First-principles data

Crystal  Space group  System  Theory  Result
cubic Ba₂DyMoO₆ (barium dysprosium molybdenum oxide)  #225  -  DFT (r2SCAN)  formation energy -3.09 eV per atom
rhombohedral TaSeS  #160  -  DFT (PBE)  formation energy -0.94 eV per atom
tetragonal WSBr₄  #79  -  DD-r2SCANH with spin-orbit coupling  excess of the least direct gap over the band gap by DD-r2SCANH 0.05 eV
tetragonal CaPtSi₃ (calcium platinum silicide)  #107  -  phonons alone in PBEsol, at 300 K  mean free path of electrons at 300 K 8.3 nm
rhombohedral SrHfB₂O₆  #148  temperature: 300  Boltzmann equation in PET-MAD (on a structure that the potential relaxed and DFT didn't)  free path beyond which half of the heat is carried at 300 K by the Boltzmann equation in a learned potential 17.8 nm
cubic Mg-Pt-In compound MgPt₂In  #225  wavelength: 633, thickness: 10  PBEsol, from the optical spectrum  plasma energy of the free electrons 7.63 eV
tetragonal Sr-Ca-Pd compound SrCa₇Pd₂  #99  -  DFT (r2SCAN)  net magnetic moment 0.00 μB per atom
tetragonal AgHg₂AsCl₂  #122  -  r2SCAN+D4  net magnetic moment 0.00 μB per atom
tetragonal Cu₂HgSiSe₄  #121  -  hybrid DFT (HSE06)  calculated band gap 0.93 eV
IrSb  P63/mmc  compare: mixture  PBE against the same mixture  energy in PBE above the mixture of its competing phases 103 meV per atom
orthorhombic ThRe₂Si₂ (thorium rhenium silicide)  #74  -  DFT (r2SCAN)  net magnetic moment 0.00 μB per atom
trigonal Ni₄Be₃Si₃ (nickel beryllium silicide)  #164  -  DFT (PBEsol)  density 5.28 g/cm³; states at Fermi level 0.24 per eV per atom